InZn2AgSr (Imm2, no. 44), (100) face, 8.6 Å slab / PBEsol / E_surf: 0.83 J/m2
In6Pd2Rh (P-3m1, no. 164), (10-10) face, 7.8 Å slab / r²SCAN (remark: doubtful) / D(E) averaged from about 0.2 eV below to about 0.2 eV above EF: 0.460 states/eV per atom
CoTi6S2 (P31m, no. 157), neutral antisite Co on the Ti sublattice (11-fold site), 27-atom host supercell, chemical potentials taken from the elemental phases / SevenNet-l3i5 (machine-learned potential) / energy of formation: 0.61 eV
orthorhombic beryllium silicon nitride (Pna21, no. 33) / GW (G₀W₀@HSE06) / theoretical max. energy gap near EF: 7.031 eV / theoretical energy gap between occupied and unoccupied states: 7.031 eV
RhNaSe2 (R-3m, no. 166), neutral antisite Se on the Rh sublattice, 28 atoms per supercell / r²SCAN / mean radial shift ⟨Δr⟩ of the defect's first neighbours (negative if inward): 0.169 Å / maximum host-atom displacement: 0.171 Å
PdFe3Ti4 (P4/mmm, no. 123) / TM / D(E) averaged from about 0.4 eV below to about 0.4 eV above EF: 0.799 states/eV per atom / spin polarization around the Fermi energy: 25.33 % / maximum local spin moment: 1.073 μ_B
SnAsTe3, P atom occupying an As lattice site in a sheet, 1-in-7 replacement / r²SCAN (remark: doubtful: the cells may differ in a second way, such as a distortion that only some of them made, so their differences needn't come from the stated change) / substitution energy E_sub: 0.35 eV
Nb4Ag3 (P6/mmm) / PET-OMat-S (machine-learned potential) / V/N: 18.1 Å³/atom
Sn3Pd4Sr2As (P-4m2, no. 115), Ni atom occupying a Pd lattice site (site 3 of 3), 1-in-16 replacement / PBEsol / substitution energy E_sub: 0.54 eV
Mo2W3Ge2Si8 (C2/m, no. 12), In atom occupying a Ge lattice site, 1-in-6 replacement / PBEsol / substitution energy E_sub: 1.69 eV
RhLaGe (I41md, no. 109) / PET-OMAD-S (machine-learned potential) (remark: doubtful: it relaxed to a cell whose proportions differ from the given one's by over 8%) / B0: 94 GPa
FeNi5 (Amm2) / N12 / D(E) averaged from about 0.4 eV below to about 0.4 eV above EF: 1.250 states/eV per atom / spin polarization around the Fermi energy: -57.85 % / maximum local spin moment: 2.605 μ_B
TaHfS2Se2 (Cm, no. 8) / r²SCAN+D3(BJ) / V/N: 22.0 Å³/atom
Sn4Pt3 (R-3m, no. 166), Pb atom occupying a Sn lattice site (7-fold site), x_Pb = 25% / AM05 / D(E) averaged from about 0.4 eV below to about 0.4 eV above EF: 0.358 states/eV per atom
double perovskite TiNiLa2O6, (010) face, 8.3 Å slab / PBEsol / E_surf: 1.16 J/m2
La2LiO3H (Immm, no. 71), Zr atom occupying a La lattice site, x_Zr = 25% / PBEsol+SOC / theoretical max. energy gap near EF: 2.119 eV / theoretical energy gap between occupied and unoccupied states: 0.000 eV
In3CuCo (P3m1, no. 156) / LDA / theoretical band gap: 0.00 eV
RbLaS2 (R-3m), (11-20) surface, 8.5 Å film / r²SCAN+D4 / theoretical minimum vertical band gap: 2.951 eV
1T-titanium disulphide (P-3m1, no. 164), Ce atom occupying a Ti lattice site, 1-in-9 replacement / r²SCAN+D3(BJ) / substitution energy E_sub: -0.26 eV
MgLaSn (P63/mmc), Bi substituting for Sn, 1 in 12 / SG4 / D(E) averaged from about 0.4 eV below to about 0.4 eV above EF: 0.365 states/eV per atom
In2NbTa2Se6 (C2, no. 5) / MS1 / D(E) averaged from about 0.4 eV below to about 0.4 eV above EF: 0.314 states/eV per atom
B2 NiAl (Pm-3m), Sn substituting for Ni, 1 in 16 / OFR2 (remark: doubtful: it includes the strain energy of another functional's geometry) / substitution energy E_sub: 3.65 eV
Pt5Fe4 (I4/mmm, no. 139), neutral Pt vacancy (next to 6 Fe and 6 Pt), 27 atoms per supercell / PBEsol / D(E) averaged from about 0.4 eV below to about 0.4 eV above EF: 0.990 states/eV per atom / spin polarization around the Fermi energy: -43.72 % / total spin moment per cell: 39.41 μ_B / maximum local spin moment: 3.012 μ_B
CaLa3Se4 (Cmmm), I substituting for Se (next to 2 Ca and 4 La), 1 in 16 / PBEsol / D(E) averaged from about 0.4 eV below to about 0.4 eV above EF: 0.538 states/eV per atom